Q: What does HSE06 at r2SCAN's lattice give for a complex of H in an interstitial position and H in an interstitial position in zinc blende ZnSe (F-43m, cubic) (Q = 0 e, point symmetry -42m (D_2d))?
A: The bond length r(H–H) in the defect center (64-site supercell, one k point) is 0.748 Å.